{"compound": "amorphous In-Zn mixed oxide with a molar In-to-Zn ratio of 1:5", "system": "11 O atoms (those within 4 Å of the defect) at an O vacancy (charge +2; the missing O was bonded to 2 In and 2 Zn; nearest metals In at 2.4 Å, In at 2.5 Å, Zn at 2.6 Å, Zn at 2.6 Å and Zn at 3.4 Å)", "method": "r2SCAN", "remark": "not checked against measurements; a learned potential made the glass; without the cell's charged background, about 0.2 eV higher per unit of positive charge", "mean initial-state O 1s binding-energy shift (relative to the same atoms without the defect) [eV]": 0.11}
{"compound": "amorphous indium gallium zinc oxide with an atomic ratio of In:Ga:Zn = 3:1:2", "system": "12 non-hydroxyl O atoms (those within 4 Å of the defect) at interstitial H (charge +1; as a hydroxyl; nearest metals Zn at 2.5 Å, In at 2.5 Å, In at 2.8 Å, In at 2.9 Å and Ga at 2.9 Å)", "method": "r2SCAN", "remark": "not checked against measurements; a learned potential made the glass; without the cell's charged background, about 0.2 eV higher per unit of positive charge", "mean initial-state O 1s binding-energy shift (relative to the same atoms without the defect) [eV]": 0.10}
{"compound": "amorphous In-Zn mixed oxide with a molar In-to-Zn ratio of 1:3", "system": "9 O atoms (those within 4 Å of the defect) at interstitial H (charge -1; as H on metal; nearest metals Zn at 1.6 Å, Zn at 1.7 Å, In at 3.0 Å, Zn at 3.0 Å and In at 3.1 Å)", "method": "r2SCAN", "remark": "not checked against measurements; a learned potential made the glass; the structure isn't a minimum in HSE06; usually not the lowest form at this charge; without the cell's charged background, about 0.2 eV higher per unit of positive charge", "mean initial-state O 1s binding-energy shift (relative to the same atoms without the defect) [eV]": -0.20}
{"compound": "melt-quenched amorphous InGaZnO₄ (quench rate 270 K/ps)", "system": "12 O atoms (those within 4 Å of the defect) at an O vacancy (charge +2; the missing O was bonded to 1 In, 1 Ga and 1 Zn; nearest metals Zn at 1.9 Å, In at 2.2 Å, Zn at 2.5 Å, Ga at 3.1 Å and Zn at 3.4 Å)", "method": "r2SCAN", "remark": "not checked against measurements; a learned potential made the glass; includes a lasting rearrangement of the glass; without the cell's charged background, about 0.2 eV higher per unit of positive charge", "mean initial-state O 1s binding-energy shift (relative to the same atoms without the defect) [eV]": 0.26}
{"compound": "amorphous In-Ga mixed oxide with a molar In-to-Ga ratio of 1:5", "system": "13 O atoms (those within 4 Å of the defect) at an O vacancy holding one H (charge +1; as H on metal; the missing O was bonded to 1 In and 2 Ga; nearest metals Ga at 1.7 Å, Ga at 1.8 Å, In at 2.6 Å, Ga at 3.3 Å and In at 3.7 Å)", "method": "r2SCAN", "remark": "not checked against measurements; a learned potential made the glass; without the cell's charged background, about 0.2 eV higher per unit of positive charge", "mean initial-state O 1s binding-energy shift (relative to the same atoms without the defect) [eV]": 0.14}
{"compound": "amorphous In-Ga-Zn oxide (In:Ga:Zn = 3:2:1)", "system": "13 O atoms (those within 4 Å of the defect) at interstitial H (charge -1; as H on metal; nearest metals Ga at 1.6 Å, Ga at 2.9 Å, In at 3.0 Å, Zn at 3.5 Å and Ga at 3.5 Å)", "method": "r2SCAN", "remark": "not checked against measurements; a learned potential made the glass; usually not the lowest form at this charge; without the cell's charged background, about 0.2 eV higher per unit of positive charge", "mean initial-state O 1s binding-energy shift (relative to the same atoms without the defect) [eV]": -0.10}
{"compound": "amorphous Ga-Zn mixed oxide with a molar Ga-to-Zn ratio of 1:2", "system": "11 non-hydroxyl O atoms (those within 4 Å of the defect) at interstitial H (charge +1; as a hydroxyl; nearest metals Zn at 2.4 Å, Zn at 2.5 Å, Zn at 2.6 Å, Zn at 3.2 Å and Zn at 3.2 Å)", "method": "r2SCAN", "remark": "not checked against measurements; a learned potential made the glass; without the cell's charged background, about 0.2 eV higher per unit of positive charge", "mean initial-state O 1s binding-energy shift (relative to the same atoms without the defect) [eV]": 0.02}
{"compound": "amorphous Ga-Zn mixed oxide with a molar Ga-to-Zn ratio of 1:5", "system": "10 non-hydroxyl O atoms (those within 4 Å of the defect) at interstitial H (charge +1; as a hydroxyl; nearest metals Zn at 2.4 Å, Zn at 2.5 Å, Zn at 2.6 Å, Zn at 2.6 Å and Ga at 2.8 Å)", "method": "r2SCAN", "remark": "not checked against measurements; a learned potential made the glass; without the cell's charged background, about 0.2 eV higher per unit of positive charge", "mean initial-state O 1s binding-energy shift (relative to the same atoms without the defect) [eV]": 0.16}
{"compound": "amorphous In-Ga mixed oxide with a molar In-to-Ga ratio of 2:1", "system": "14 O atoms (those within 4 Å of the defect) at an O vacancy (charge 0; the missing O was bonded to 2 In and 1 Ga; nearest metals Ga at 1.6 Å, In at 1.9 Å, In at 2.6 Å, Ga at 3.1 Å and In at 3.6 Å)", "method": "r2SCAN", "remark": "not checked against measurements; a learned potential made the glass", "mean initial-state O 1s binding-energy shift (relative to the same atoms without the defect) [eV]": -0.01}
{"compound": "amorphous In-Zn mixed oxide with a molar In-to-Zn ratio of 1:2", "system": "84 O atoms, pristine, quenched model 5", "method": "r2SCAN", "remark": "not checked against measurements; a learned potential made the glass", "mean initial-state O 1s binding-energy shift (of the 6 bonded to 2 In and 1 Zn, relative to the mean of all) [eV]": -0.41, "mean initial-state O 1s binding-energy shift (of the 22 bonded to 2 In and 2 Zn, relative to the mean of all) [eV]": 0.04, "mean initial-state O 1s binding-energy shift (of the 10 bonded to 3 In and 1 Zn, relative to the mean of all) [eV]": -0.01, "mean initial-state O 1s binding-energy shift (of the 27 bonded to 1 In and 3 Zn, relative to the mean of all) [eV]": 0.05, "mean initial-state O 1s binding-energy shift (of the 12 bonded to 4 Zn, relative to the mean of all) [eV]": 0.14}
{"compound": "amorphous In₂O₃", "system": "12 non-hydroxyl O atoms (those within 4 Å of the defect) at interstitial H (charge -1; as a hydroxyl; nearest metals In at 2.5 Å, In at 2.6 Å, In at 2.7 Å, In at 2.8 Å and In at 2.9 Å)", "method": "r2SCAN", "remark": "not checked against measurements; a learned potential made the glass; it may ionize in a larger cell; metals trap two of the electrons, and in HSE06 such forms are almost never as stable as charge +1; includes a lasting rearrangement of the glass; without the cell's charged background, about 0.2 eV higher per unit of positive charge", "mean initial-state O 1s binding-energy shift (relative to the same atoms without the defect) [eV]": 0.10}
{"compound": "amorphous indium gallium zinc oxide with an atomic ratio of In:Ga:Zn = 4:1:1", "system": "12 non-hydroxyl O atoms (those within 4 Å of the defect) at interstitial H (charge -1; as a hydroxyl; nearest metals Zn at 2.4 Å, In at 2.6 Å, In at 2.7 Å, In at 3.0 Å and In at 3.3 Å)", "method": "r2SCAN", "remark": "not checked against measurements; a learned potential made the glass; metals trap two of the electrons, and in HSE06 such forms are almost never as stable as charge +1; includes a lasting rearrangement of the glass; without the cell's charged background, about 0.2 eV higher per unit of positive charge", "mean initial-state O 1s binding-energy shift (relative to the same atoms without the defect) [eV]": 0.05}